Calculated properties

With mBEEF, we obtain for Mg2TaN3 (magnesium tantalum nitride) (space group C2/c) ([010] axis strained uniaxially by -1.5%) a V/N of 12.0 Å³/atom. With DFT-r2SCAN, we obtain for W5Cr4 (space group I4/mmm) a V/N of 14.0 Å³/atom.